| Formula | Space group | Case | Method | Remark | Result |
|---|---|---|---|---|---|
| Hg₂CdTe₂Se(010) | Imm2 | - | r2SCAN+rVV10 | - | specific surface energy 0.25 J m⁻² |
| Bi13O20 | I23 | (301) surface | RPBE | relaxed again to a volume 10% larger than its try's | RPBE adsorption energy of OH 0.87 eV; RPBE adsorption energy of OOH 4.07 eV; E_ads(OH) − E_ads(OOH) (RPBE) -3.193 eV |